vdW-DF3-opt1 predicts that HfSeH<sub>2</sub> (space group No. 166) has a CBM effective mass of 0.44 m_0.
GGA-PBEsol gives Sr<sub>2</sub>Y<sub>3</sub>ScO<sub>8</sub> (space group No. 31) a CBM effective mass of 0.80 m_0.
HSE predicts that HgZn<sub>4</sub>S<sub>5</sub> (space group No. 119) has a CBM effective mass of 0.19 m_0.
GGA-PBEsol gives CaYPS (space group No. 160) a CBM effective mass of 0.27 m_0.
GGA-PBEsol gives rhombohedral RaPbSe2 (space group R-3m, no. 166) a CBM effective mass of 0.21 m_0.
HSE gives Ag2GeSiSe4 (space group Fmm2) a CBM effective mass of 0.31 m_0.
r2SCAN+D3(BJ) predicts that P2S3 (space group P-1) has a CBM effective mass of 1.03 m_0.
AM05 gives Mg<sub>2</sub>SiTe<sub>2</sub>Se<sub>2</sub> (space group No. 42) a CBM effective mass of 0.70 m_0.
r²SCAN predicts that Ca3PI3 (space group Pmm2) has a CBM effective mass of 0.71 m_0.
vdW-DF2 gives BaSrSn (space group F-43m) (remark: doubtful) a CBM effective mass of 1.25 m_0.
r²SCAN predicts that HgPbSSe (space group P63mc) has a CBM effective mass of 0.17 m_0.
TASK predicts that Ca2AuP (space group R3m) has a CBM effective mass of 0.51 m_0.